{"formula": "NiSi", "sg": "Pnma", "case": "randomly placed Ni vacancies, 3.1 per 100 lattice sites, or 6% of the Ni sites, atoms at rest, averaged over directions", "xc": "PBEsol + Kubo-Greenwood", "remark": "not checked against measurements", "residual resistivity [μΩ cm]": 30.2, "residual resistivity per defect concentration [μΩ cm per % of sites]": 9.7}